Simulation summary

Formula  Symmetry  Case  Functional  min. optical phonon freq. at Γ (imag. as negative) [cm-1]
HfS<sub>4</sub>Sn  C2/m  -  rev-vdW-DF2  31.11
WC-type CMo  -  (10-10) plane strained biaxially by +3%  PET-OMAD-S (machine-learned potential)  512.4
CsI<sub>2</sub>Li  P4/nmm  -  r²SCAN  21.99
Sr2FeO3  Immm  -  PET-OMat-S (machine-learned potential)  110.4